Pt/a-HfO<sub>2</sub>/Pt junction with (111)-oriented electrodes, Pt atom (bonded to 9 Pt at 2.77 to 3.06 Å and 2 Hf at 2.88 to 3.15 Å; 2.9 Å from the defect's centre; 0.3 Å outside the electrode's outer plane) at H on O's site (1.9 Å into the amorphous HfO2 from the electrode's outer plane) in a stack / r²SCAN ΔSCF (remark: atoms' shifts narrowly missed their lab check; one small model of the interface; the stack has a lower, rebuilt form; includes a wider rearrangement of the stack; atoms move off their sites) / core-level Pt 4f binding-energy shift (relative to the mean line inside the electrode without the defect) 0.00 eV